DFT results

Boltzmann equation in PET-MAD, on a structure that the potential relaxed and DFT didn't run on CuCd2GaS4 (space group I-42m), temperature: 300 finished: mean lattice thermal conductivity at 300 K by the Boltzmann equation in a learned potential = 4.81 W/(m K), lattice thermal conductivity in its best direction at 300 K by the Boltzmann equation in a learned potential = 4.85 W/(m K), lattice thermal conductivity in its worst direction at 300 K by the Boltzmann equation in a learned potential = 4.79 W/(m K), ratio of the best direction's lattice thermal conductivity to the worst's at 300 K by the Boltzmann equation in a learned potential = 1.01, mean lattice thermal conductivity with one isotope of each element at 300 K by the Boltzmann equation in a learned potential = 4.89 W/(m K), mean width of the phonons, as a share of their frequency, at 300 K by the Boltzmann equation in a learned potential = 2.90 %
r2SCAN run on CoCu6Ga3 (space group P4/mmm) finished: energy of formation = -0.06 eV/atom
r2SCAN run on monoclinic NiSi5P4 (space group P21, No. 4) finished: volume = 17.8 Å³/atom
r2SCAN run on tetragonal SnMgDy (space group I4/mmm, No. 139) finished: product of λ and the phonons' mean square energy in r2SCAN = 56 meV², logarithmic mean energy of the phonons that couple in r2SCAN = 13.8 meV
HSE06 run on trigonal ScCuSe2 (space group P3m1, No. 156) finished: net moment = 0.00 μB/atom
r2SCAN run on tetragonal NiLaGe3 (space group I4mm, No. 107) finished: bulk modulus = 99 GPa
r2SCAN, from the Fermi surface run on trigonal Nb3SnNa2O9 (space group P3c1, No. 158) finished: mean plasma frequency = 2.93 eV
r2SCAN+U run on monoclinic NiO2H (space group Cm, No. 8) finished: calculated least direct gap = 0.63 eV
r2SCAN run on AgInGeTe4 (space group I-4), temperature: 300 finished: lattice thermal conductivity along c at 300 K by the Boltzmann equation in r2SCAN = 2.22 W/(m K)
r2SCAN run on K2GeH2 (space group P-1) finished: energy of formation = -0.12 eV/atom
r2SCAN run on orthorhombic OsPr3 (space group Pnma, No. 62) finished: density = 8.36 g/cm³, energy above competing phases = 6 meV/atom, states at Fermi level = 0.93 per eV per atom
r2SCAN+D4 run on trigonal Sb2Se (space group P-3m1, No. 164) finished: net moment = 0.00 μB/atom
Boltzmann equation in PET-OMat, on a structure that the potential relaxed and DFT didn't run on AgCrSe2 (space group R3m), temperature: 300 finished: mean width of the phonons, as a share of their frequency, at 300 K by the Boltzmann equation in a learned potential = 36.66 %
r2SCAN+rVV10 run on BeAl5C2N3 (space group R3m) finished: energy of formation = -0.98 eV/atom
r2SCAN+D4 run on tetragonal Ag5Pt2H4 (space group I4/mmm, No. 139) finished: energy of formation = 0.10 eV/atom
r2SCAN's bands fitted to HSE06's (with spin-orbit coupling) run on rhombohedral Sb2TeSe2 (space group R3m, No. 160), temperature: 600, bands: hse06, carriers: electrons, doping: 19 finished: band gap of the bands used, in HSE06 with spin-orbit coupling = 0.14 eV